Simulation summary

Q: What does r2SCAN give for WCrCo6 (Pmm2) (remark: doubtful)?
A: The total magnetic moment per atom is 0.5 μB per atom.

Task: estimate the HISS result for C20H16Br2 (P-1).
Answer: effective mass of electrons 1.56 m_0

Task: estimate the PET-MAD-S 1.6 (machine-learned potential) result for GaB2NSb2 (P3m1, No. 156).
Answer: elastic stiffness coefficient c44 55.50 GPa, Poisson's ratio (Voigt–Reuss–Hill average) 0.221, aggregate compressional wave velocity VP 5.740 km/s, polycrystalline shear wave velocity 3.435 km/s and Debye temperature from elastic wave velocities 446.9 K

Task: estimate the r2SCAN+D3(BJ) result for CClN (Pmmn, No. 59) (remark: doubtful).
Answer: reciprocal of the direction-averaged inverse hole effective mass 4.171 m_0

Q: What does PBEsol give for Co2PtSnGe (Amm2, No. 38) (under 6 GPa)?
A: The V/N is 16 Å³ per atom.

Task: estimate the vdW-DF3-opt1 result for TaMoSi2C4 (P3m1, No. 156) (under 2 GPa).
Answer: density of states N(E) averaged over approximately EF ± 0.2 eV 0.397 states/eV per atom

Q: What does PET-MAD-S 1.6 (machine-learned potential) give for Ca2AlNS2 (Cmc21)?
A: The V/N is 21 Å³ per atom.

Q: What does r2SCAN+rVV10 give for IrCo6Ag5 (Cmmm) (remark: doubtful: it includes the strain energy of another functional's geometry)?
A: The heat of formation is 0.4 eV atom⁻¹.

Q: What does SevenNet-l3i5 (machine-learned potential) give for InAlPBi (P3m1, No. 156) (remark: without LO-TO splitting)?
A: The highest phonon wavenumber at q = 0 (without LO–TO splitting) is 374 1/cm.

Task: estimate the PBEsol result for CaMgSn2O6 (Pmn21) (on the lattice of CaMgTi2O6).
Answer: effective mass of electrons 0.36 m_0

Task: estimate the PBEsol result for Mg3TaO4 (Cmmm, No. 65).
Answer: V/N 10 Å³ per atom

Q: What does PBEsol give for Na5Co2S4Br (I4mm, No. 107)?
A: The heat of formation is -0.9 eV atom⁻¹.

Q: What does PBEsol give for Sr3TiFe2O9 (P4/mmm, No. 123)?
A: The refractive index n (λ = 589 nm) is 2.318, the refractive index n (λ = 193 nm) is 1.530 and the extinction coefficient κ (λ = 193 nm) is 0.595.

Task: estimate the r2SCAN+D3(BJ) result for SiSb (R3m, No. 160).
Answer: elastic stiffness coefficient c33 25.33 GPa, elastic stiffness coefficient c44 11.68 GPa and Poisson's ratio (Voigt–Reuss–Hill average) 0.209

Task: estimate the WC result for CeFe3B2 (P6/mmm, No. 191).
Answer: calculated bandgap 0.0 eV

Task: estimate the PET-OMAD-S (machine-learned potential) result for CsInSe3 (Cc, No. 9).
Answer: lowest q = 0 optical phonon frequency ν_opt (minus sign if imaginary) 23.22 1/cm